Q: What does DD-r2SCAN give for a substitutional Ga impurity at the Hf site complexed with a substitutional Ti impurity at the Hf site in hafnium zirconate (space group Pc, #7) (ordered alloy, ground-state structure in each charge state) (remark: the pair may not be bound; the supercell may bias an open shell's anisotropy; not checked against measurements)?
A: The strain derivative of the defect formation energy, dE_f/dε, for biaxial tension in the (001) plane, q = -3, EF at the VBM is -74 meV/% and the formation energy change per unit tensile strain under [100] uniaxial stress, q = -3, EF at the valence band maximum is 23 meV/%.

Q: What does r²SCAN give for a substitutional Al impurity at the Sc site complexed with a substitutional N impurity at the O site in cubic scandium sesquioxide (most stable configuration of each charge state) (remark: the supercell may bias an open shell's anisotropy; not checked against measurements)?
A: The minimum dE_f/dε over defect orientations for biaxial tensile strain in the (001) plane, q = +2, EF at the VBM is -58 meV/%, the (dE_f/dε_∥)_max over orientations, (001) biaxial strain, tension positive, q = +2, EF = E_VBM is 122 meV/%, the strain derivative of the defect formation energy for uniaxial stress along [110] (tensile strain positive), charge state +2, EF at the VBM, minimum over defect orientations is -68 meV/% and the strain coefficient of the formation energy (tension positive) for uniaxial loading along [110] with free lateral relaxation, most positive over orientations, charge +2, Fermi level at EV is 85 meV/%.

Task: estimate the r²SCAN result for a substitutional Mg impurity at the Zr site complexed with a substitutional Ti impurity at the Zr site in monoclinic zirconium(IV) oxide (space group P2_1/c, #14) (most stable configuration of each charge state) (remark: the pair may not be bound; the supercell may bias an open shell's anisotropy; not checked against measurements).
Answer: strain derivative of the defect formation energy, dE_f/dε, for biaxial tension in the (001) plane, q = -3, EF at the VBM -43 meV/% and formation energy change per unit tensile strain under [100] uniaxial stress, q = -3, EF at the valence band maximum -117 meV/%

Q: What does DD-r2SCAN give for a substitutional Al impurity at the Si site complexed with a substitutional Al impurity at the Si site in β-trisilicon tetranitride (most stable configuration of each charge state) (remark: the supercell may bias an open shell's anisotropy; not checked against measurements)?
A: The strain derivative of the defect formation energy, dE_f/dε, for biaxial tension in the (001) plane, q = -1, EF at the VBM is -257 meV/%, the strain derivative of the defect formation energy for uniaxial stress along [100] (tensile strain positive), charge state -1, EF at the VBM, minimum over defect orientations is -102 meV/% and the strain coefficient of the formation energy (tension positive) for uniaxial loading along [100] with free lateral relaxation, most positive over orientations, charge -1, Fermi level at EV is -59 meV/%.

Task: estimate the r²SCAN result for a substitutional Sn impurity at the Hf site complexed with a substitutional W impurity at the Hf site in monoclinic hafnium(IV) oxide (space group P2_1/c, #14) (most stable configuration of each charge state) (remark: the supercell may bias an open shell's anisotropy; not checked against measurements).
Answer: strain derivative of the defect formation energy, dE_f/dε, for biaxial tension in the (001) plane, q = +1, EF at the VBM 145 meV/% and formation energy change per unit tensile strain under [100] uniaxial stress, q = +1, EF at the valence band maximum 54 meV/%

Q: What does r²SCAN give for a substitutional In impurity at the Sn site complexed with a substitutional N impurity at the O site in rutile tin(IV) oxide (most stable configuration of each charge state) (remark: the pair may not be bound; the supercell may bias an open shell's anisotropy; not checked against measurements)?
A: The strain derivative of the defect formation energy, dE_f/dε, for biaxial tension in the (001) plane, q = -1, EF at the VBM is -117 meV/% and the formation energy change per unit tensile strain under [100] uniaxial stress, q = -1, EF at the valence band maximum is -24 meV/%.

Task: estimate the HSE result for Ca on Ga's site next to Fe on Ga's site in beta-Ga2O3 (space group C2/m) (in its lowest form at each charge) (remark: the supercell may bias an open shell's anisotropy; not checked against measurements).
Answer: strain derivative of the defect formation energy, dE_f/dε, for biaxial tension in the (001) plane, q = -1, EF at the VBM -251 meV/% and formation energy change per unit tensile strain under [100] uniaxial stress, q = -1, EF at the valence band maximum -59 meV/%

Q: What does r²SCAN give for a substitutional Ag impurity at the In site in bixbyite diindium trioxide (most stable configuration of each charge state) (remark: the supercell may bias an open shell's anisotropy; not checked against measurements)?
A: The minimum dE_f/dε over defect orientations for biaxial tensile strain in the (001) plane, q = -1, EF at the VBM is -56 meV/%, the (dE_f/dε_∥)_max over orientations, (001) biaxial strain, tension positive, q = -1, EF = E_VBM is -24 meV/%, the strain derivative of the defect formation energy for uniaxial stress along [110] (tensile strain positive), charge state -1, EF at the VBM, minimum over defect orientations is -26 meV/% and the strain coefficient of the formation energy (tension positive) for uniaxial loading along [110] with free lateral relaxation, most positive over orientations, charge -1, Fermi level at EV is 10 meV/%.